{"compound": "MgBeSn2P4 (magnesium beryllium tin phosphide)", "space_group": "I-4", "method": "PBEsol", "θ_D from the mean sound velocity [K]": 364.9}